First-principles data

r²SCAN+rVV10 gives the band of the symmetric C-H stretch of CH3 bonded to Si (6 modes per cell) on amorphous SiO2 with 4.1 Si-CH3 per nm² (1.5 nm² surface cell) (remark: not checked against measurements; one small patch, and a learned potential made the glass) an infrared intensity (per cell, field normal to the surface) of 7.3 km/mol.
PBEsol gives the band of the antisymmetric stretch of H bonded to two Si (one mode per cell) at the reacting site after the step SiH2CH3* → SiH* + CH4(g) (at two bonded surface atoms (Si-SiH2CH3 and Si-H)) on otherwise H-covered Si(110) (1.3 nm² cell) (remark: not checked against measurements; the product may have lower forms; rough, from few k-points) an infrared intensity (per cell, summed over both in-plane directions) of 2200 km/mol.